Q: What does optPBE-vdW give for rhombohedral ordered In0.25Al0.75P0.75Sb0.25 (R3m)?
A: The electron band mass is 0.34 m₀.

Q: What does r2SCAN+D4+SOC give for In3GaTe2Se2 (Pm)?
A: The electron band mass is 0.13 m₀.